Calculated properties

According to ωB97M-V/SMD//B3LYP-D4, the aqueous cleavage of the W-O bond of WO2(OH)-OWO2OH (a cluster model of WO3) by HF (3 further explicit waters, etchant at 1 mol/L, an alternative to the lowest path found, a path on which the metal first binds the new group) (remark: this method missed its lab check; the metal has fewer neighbors than in many solids, so may react far more easily than its film; the metal may hold too few waters; ωB97M-V's barriers on metals are below measured ones; forms with a further bridge, which can be much lower, were left out) has a Gibbs energy barrier at 25 °C (largest rise from the reactants or any minimum reached first) of 51.9 kJ/mol.
According to ωB97M-V/SMD//B3LYP-D4, the NH3-assisted hydrolysis of the Si–Si bond in the silicon cluster model Si(SiH3)F2-SiH3 in aqueous solution (plus 3 explicit H2O, etchant conc. 1 M, proceeding associatively) (remark: this method missed its lab check) has a Gibbs energy barrier at 25 °C (largest rise from the reactants or any minimum reached first) of 45.5 kJ/mol and a log10 of the Eyring rate per bond in s⁻¹ (25 °C, 1 mol/L of etchant) of 4.8.